Calculated properties

Task: estimate the PBE result for C4 Si3 Zr1 [#156].
Answer: volume 12 Å³ per atom

Q: What does HSEsol give for MgZnBe4N4 [P2/m]?
A: The volume is 7 Å³ per atom.